Calculated properties

compound, case, functional, remark, result
gaseous Ru(CO)4(py), name: tetracarbonyl(pyridine)ruthenium, binary-encounter-Bethe (BEB) theory on G0W0 levels//ωB97X-D3(BJ), not checked against measurements, total cross section for ionization by electron impact at 50 eV 29.0 Å²; total cross section for ionization by electron impact at 70 eV 31.4 Å²; total cross section for ionization by electron impact at 100 eV 31.3 Å²; total cross section for ionization by electron impact at 200 eV 25.8 Å²; total cross section for ionization by electron impact at 500 eV 15.6 Å²; total cross section for ionization by electron impact at 1000 eV 9.61 Å²
"Y- and V-codoped o-ZrO2 (Pca2₁), Y at 3.12% and V at 3.12% of the cation sublattice", "zero stress, single Zr30YVO64 SQS, homogeneous polarization switching via Pbcm, O ions crossing the cation planes", r2SCAN+rVV10, this method missed its lab check; real films switch at far lower fields, "intrinsic coercive field from max. dE/dP along the path, forward switching 12.3 MV/cm; intrinsic coercive field for backward switching, from the steepest slope of the energy path 11.8 MV/cm"